bare Mo(110), reaction Hhfac → hfac* + H* (by O-H scission; Hhfac = hexafluoroacetylacetone (enol)), 1.12 nm² cell | rev-vdW-DF2//r²SCAN+rVV10 (remark: r2SCAN+rVV10 missed its lab check on barriers; a lower path may exist) | surface reaction barrier starting from the adsorbed state: 0.87 eV | apparent barrier (transition state vs. separated reactants): -2.27 eV